Simulation summary

4H-SiC, Si_C-Si_C complex, 4H polytype, +2 charge state, C site with 4 Si neighbors at 1.88–1.90 Å
functional: r²SCAN
remark: such values missed their lab check
ΔE_B(C 1s) w.r.t. perfect bulk (initial-state approx., 1 atom, 2.8 Å from defect center): 0.64 eV
initial-state C 1s BE shift vs. pristine bulk (one atom at 2.9 Å from the defect center, lower-valued of 2 distinct environments there): 0.63 eV
carbon 1s initial-state chemical shift in binding energy, referenced to the perfect lattice and averaged over the 2 atoms in the higher-valued of 2 distinct sets lying 2.9 Å from the centre of the defect: 1.08 eV
ΔE_B(C 1s) w.r.t. perfect bulk (initial-state approx., 1 atom, 3.4 Å from defect center): 0.69 eV
C 1s binding-energy shift from the defect-free crystal in the initial-state approximation (average of 3 atoms 3.5 Å from the defect center): 0.72 eV
C 1s binding-energy shift from the defect-free crystal in the initial-state approximation (average of 2 atoms 4.6 Å from the defect center): 1.17 eV